{"compound": "(111)-oriented Si slab terminated with one H per top atom and then given 7.8 F-for-H substitutions per nm²", "system": "recoil ejection of F from the surface, outermost F atom with 1 F-Si bond to the surface, recoil along the outward surface normal, 1.15 nm² cell, 0 K", "method": "RPBE on r2SCAN geometries", "remark": "the same calculation in r2SCAN missed its lab check on differences between elements' cohesive energies", "ΔE for removal of neutral F to infinity (all atoms frozen) [eV]": 5.50}